Simulation summary

Crystal; Space group; Case; Functional; Remark; Result
α-Al2O3; R-3c, #167; zinc-silicon pair (ZnAl–SiAl), charge-state-specific ground-state geometry; HSE06; "the supercell may bias an open shell's anisotropy; its two charges lie on unlike sites or axes; not checked against measurements"; "transition level above the valence band top at a hydrostatic volume change of -1.5% (+1/0) 0.571 eV; transition level above the valence band top at a hydrostatic volume change of +1.5% (+1/0) 0.559 eV; transition level above the valence band top at -2% biaxial strain in the (001) plane (+1/0) 0.540 eV; transition level above the valence band top at +2% biaxial strain in the (001) plane (+1/0) 0.399 eV; transition level above the valence band top at -1% strain under uniaxial stress along [100] in the most favourable orientation (+1/0) 0.582 eV; transition level above the valence band top at +1% strain under uniaxial stress along [100] in the most favourable orientation (+1/0) 0.559 eV"
4H-SiC; P63mc, #186; beryllium-boron pair (BeSi–BC), charge-state-specific ground-state geometry; HSE06; "the pair may not be bound; not checked against measurements"; "transition level above the valence band top at a hydrostatic volume change of -1.5% (-2/-3) 3.074 eV; transition level above the valence band top at a hydrostatic volume change of +1.5% (-2/-3) 3.044 eV; transition level above the valence band top at +2% biaxial strain in the (001) plane (-2/-3) 2.891 eV; transition level above the valence band top at -1% strain under uniaxial stress along [100] in the most favourable orientation (-2/-3) 3.026 eV; transition level above the valence band top at +1% strain under uniaxial stress along [100] in the most favourable orientation (-2/-3) 3.032 eV"
monoclinic ZrO2; P21/c; N on O's site next to Nb on Zr's site, in its lowest form at each charge; HSE06; "the supercell may bias an open shell's anisotropy; its two charges lie on unlike sites or axes; not checked against measurements"; "transition level above the valence band top at a hydrostatic volume change of -1.5% (0/-1) 4.356 eV; transition level above the valence band top at a hydrostatic volume change of +1.5% (0/-1) 4.252 eV; transition level above the valence band top at -2% biaxial strain in the (001) plane (0/-1) 4.510 eV; transition level above the valence band top at +2% biaxial strain in the (001) plane (0/-1) 4.142 eV; transition level above the valence band top at -1% strain under uniaxial stress along [100] (0/-1) 4.342 eV; transition level above the valence band top at +1% strain under uniaxial stress along [100] (0/-1) 4.245 eV"
diamond cubic Si; Fd-3m; Sn on Si's site next to Zn on Si's site, in its lowest form at each charge; HSE06; the spin is unsure; "transition level above the valence band top at a hydrostatic volume change of -1.5% (0/-1) 0.472 eV; transition level above the valence band top at a hydrostatic volume change of +1.5% (0/-1) 0.467 eV; transition level above the valence band top at -2% biaxial strain in the (001) plane in the most favourable orientation (0/-1) 0.507 eV; transition level above the valence band top at +2% biaxial strain in the (001) plane in the most favourable orientation (0/-1) 0.368 eV; transition level above the valence band top at -1% strain under uniaxial stress along [110] in the most favourable orientation (0/-1) 0.466 eV; transition level above the valence band top at +1% strain under uniaxial stress along [110] in the most favourable orientation (0/-1) 0.454 eV"